Computed values

Q: What does r²SCAN give for W4Ru3Co (#69)?
A: The density of states within about 0.4 eV of the Fermi level is 0.847 states/eV per atom.

Task: estimate the r²SCAN result for arsenic on the manganese site (As(Mn)) in full-Heusler MnCo2Ge (1 in 8).
Answer: density of states within about 0.4 eV of the Fermi level 0.320 states/eV per atom, spin polarisation near the Fermi level 59.40 %, net spin moment of the cell 38.18 μB and largest spin moment on one atom 3.341 μB

Q: What does HSE give for D03 Cu3Al?
A: The density of states within about 0.4 eV of the Fermi level is 0.219 states/eV per atom.

Task: estimate the r²SCAN result for Au5Ag (#38) (remark: doubtful).
Answer: density of states within about 0.4 eV of the Fermi level 0.286 states/eV per atom

Task: estimate the r2SCAN+rVV10 result for CrNi2Rh (#123) (remark: doubtful).
Answer: density of states within about 0.4 eV of the Fermi level 1.084 states/eV per atom, spin polarisation near the Fermi level 68.34 % and largest spin moment on one atom 2.843 μB

Task: estimate the GGA-PBEsol result for Hf3Ru2Ir (P4/mmm).
Answer: density of states within about 0.4 eV of the Fermi level 0.562 states/eV per atom

Task: estimate the GGA-PBEsol result for platinum on the tungsten site (Pt(W)) in WB (#15) (1 in 14).
Answer: density of states within about 0.4 eV of the Fermi level 0.377 states/eV per atom

Task: estimate the HSE result for gold on the platinum site (Au(Pt)) (4-fold site) in La2CoPt3Ge4 (#21) (1 in 9).
Answer: density of states within about 0.4 eV of the Fermi level 0.371 states/eV per atom, spin polarisation near the Fermi level -7.69 %, net spin moment of the cell 5.649 μB and largest spin moment on one atom 1.941 μB

Task: estimate the HISS result for magnesium on the titanium site (Mg(Ti)) in TiPtPd (#62) (1 in 8).
Answer: density of states within about 0.4 eV of the Fermi level 0.383 states/eV per atom

Q: What does AM05 give for aluminum on the gallium site (Al(Ga)) in Zr2PdGa (#123) (25% Al)?
A: The density of states within about 0.4 eV of the Fermi level is 0.747 states/eV per atom.

Task: estimate the GGA-PBEsol result for Fe3Ni5 (#65).
Answer: density of states within about 0.4 eV of the Fermi level 0.879 states/eV per atom, spin polarisation near the Fermi level -49.96 %, largest spin moment on one atom 2.694 μB, magnetocrystalline anisotropy (positive for an easy axis) -0.006 meV/atom, magnetocrystalline anisotropy per volume (positive for an easy axis) -0.094 MJ/m³ and orbital moment of the most magnetic element 0.048 μB

Q: What does HSE03 give for arsenic on the tin site (As(Sn)) in IrSn2 (#225) (1 in 16)?
A: The density of states within about 0.4 eV of the Fermi level is 0.364 states/eV per atom.

Q: What does BEEF-vdW give for In9Sn2Bi (#123)?
A: The density of states within about 0.4 eV of the Fermi level is 0.515 states/eV per atom.

Task: estimate the GGA-PBEsol result for Mo substituting for Ta in a sheet of PtTa2Se6 (1 in 6).
Answer: density of states within about 0.4 eV of the Fermi level 0.214 states/eV per atom

Q: What does vdW-DF3-opt1 give for a neutral As-on-P antisite in CaNi4AsP2 (P4/mmm) (32-atom cell)?
A: The density of states within about 0.4 eV of the Fermi level is 0.624 states/eV per atom.

Q: What does HSE give for bismuth on the germanium site (Bi(Ge)) (site 4 of 5) in ordered Ge2.5Si1.5C3 (#8) (1 in 15)?
A: The density of states within about 0.4 eV of the Fermi level is 0.125 states/eV per atom.

Task: estimate the rev-vdW-DF2 result for hafnium on the zirconium site (Hf(Zr)) in ZrNi4P2 (#136) (1 in 4) (remark: doubtful: the average over energy may be far from the value at the Fermi level itself, and can even change the other way).
Answer: density of states within about 0.4 eV of the Fermi level 0.700 states/eV per atom

Task: estimate the r2SCAN+rVV10 result for a neutral lanthanum-site vacancy (V(La)) in La2IrPt3Ga4 (#115) (30-atom cell).
Answer: density of states within about 0.4 eV of the Fermi level 0.512 states/eV per atom

Task: estimate the TM result for Ti3TaNb3C7 (#160).
Answer: density of states within about 0.4 eV of the Fermi level 0.303 states/eV per atom

Task: estimate the SG4 result for a neutral titanium-on-vanadium antisite defect (Ti(V)) in Ti2V3Fe (#166) (24-atom cell).
Answer: density of states within about 0.4 eV of the Fermi level 1.161 states/eV per atom

Task: estimate the GGA-PBEsol result for cerium on the titanium site (Ce(Ti)) in NiAs-type TiS (1 in 18).
Answer: density of states within about 0.4 eV of the Fermi level 0.751 states/eV per atom

Q: What does HSE give for ScZrRuAg (#99)?
A: The density of states within about 0.4 eV of the Fermi level is 0.602 states/eV per atom.

Q: What does GGA-PBEsol give for CrNiP (#189)?
A: The density of states within about 0.4 eV of the Fermi level is 0.901 states/eV per atom, the spin polarisation near the Fermi level is -4.29 % and the largest spin moment on one atom is 1.004 μB.

Task: estimate the r²SCAN result for lead on the germanium site (Pb(Ge)) (site 2 of 2) in Ge2Si5C5Sn2 (#160) (1 in 6).
Answer: density of states within about 0.4 eV of the Fermi level 0.141 states/eV per atom